First-principles data

crystal, symmetry, case, method, remark, result
Rh₂Ni₃, -, "(001)-oriented film, ~13 Å thick ({110} of the parent cubic lattice), outermost Ni replaced by Co", r²SCAN, -, work function 4.41 eV
TaSn₂, I4/mcm, "(101)-oriented surface, 10.8-Å-thick slab", MS-PBEl, -, work function 4.23 eV
HfZrSn2Se8, P-1, -, rVV10, doubtful: it relaxed to a cell whose proportions differ from the given one's by over 8%, computed band gap 0.00 eV
Mg₅Pt₆In, Immm, "(001)-oriented surface, 18.8-Å-thick slab", optPBE-vdW, -, surface energy 1.53 J/m²
lanthanum(III) tungstate, C2/c, "Sc-on-La substitution, 1 of 4 replaced", GGA-PBEsol, -, substitution energy 1.41 eV
TaSiGe₂, P-4m2, -, r²SCAN, -, density of states within about 0.4 eV of the Fermi level 0.691 states/eV per atom
RbAgHgTe₂, C2/m, "(100)-oriented surface, 6.9-Å-thick slab", GGA-PBEsol, -, ionization potential 3.98 eV
ordered Rb₀.₈K₀.₂F, I4/m, "(110)-oriented surface, 12.4-Å-thick slab", SCAN+rVV10, -, electron affinity 0.43 eV